Simulation summary

* threefold vacancy beside La in HfO2 at Δμ(O) = −4.4 eV: VASP (HSE06 single points, Freysoldt) (remark: Fermi level 2 eV below the conduction edge) ΔEf 2.77 eV